{"formula": "sodium cadmium tin telluride (Na2CdSnTe4)", "sg": "I-4", "case": "cell parameters taken from Na2ZnSnTe4", "xc": "DFT (PBEsol)", "computed smallest direct gap [eV]": 1.103}
{"formula": "yttrium tantalum selenide (Y3TaSe7)", "sg": "Cmcm", "xc": "MACE-MPA-0 (machine-learned potential)", "volume per atom [Å³/atom]": 26.4}
{"formula": "strontium bismuth oxide (Sr2Bi2O7)", "sg": "Imma", "xc": "DFT (PBEsol)", "lowest optical-branch frequency at the BZ center (negative for an imaginary mode) [cm-1]": 40.83}
{"formula": "yttrium scandium aluminum nitride (Y2Sc2AlN5)", "sg": "R3m", "case": "-1% uniaxial deformation along [1-100]", "xc": "PET-OMAD-S+D3(BJ) (machine-learned potential)", "lowest optical-branch frequency at the BZ center (negative for an imaginary mode) [cm-1]": 107.0}
{"formula": "intermetallic LaAuPb", "sg": "P6_3mc", "xc": "DFT (PBEsol)", "lowest optical-branch frequency at the BZ center (negative for an imaginary mode) [cm-1]": 56.03}
{"formula": "Cd3ZnO4", "sg": "P-43m", "case": "+0.5% biaxial strain in the (110) plane", "xc": "HSE06 hybrid DFT", "lowest optical-branch frequency at the BZ center (negative for an imaginary mode) [cm-1]": 83.74}
{"formula": "CoLaPoO6", "sg": "P312", "case": "biaxially strained by +1.5% in the (0001) plane", "xc": "DFT (PBEsol)", "volume per atom [Å³/atom]": 13.7}
{"formula": "SnCd4GeO8", "sg": "C2/m", "case": "biaxially strained by +0.5% in the (010) plane", "xc": "DFT (PBEsol)", "remark": "without LO-TO splitting", "maximum zone-center phonon frequency (no LO-TO splitting) [cm-1]": 610}
{"formula": "Ta3NbW2Ru2", "sg": "Pmm2", "xc": "DFT (PBEsol)", "electron-phonon resistivity at 300 K [μΩ-cm]": 15.4}
{"formula": "Ti2TaVC4", "sg": "P2/m", "xc": "HSE06 hybrid DFT", "electronic DOS in a window of about ±0.2 eV centered on the Fermi energy [states/eV per atom]": 0.289}
{"formula": "calcium silver arsenide (CaAgAs)", "sg": "I4/mmm", "xc": "DFT-LDA", "computed energy gap [eV]": 0.00}
{"formula": "vanadium tantalum phosphide (VTaP2)", "sg": "P-3m1", "xc": "DFT (PBEsol)", "computed energy gap [eV]": 0.00}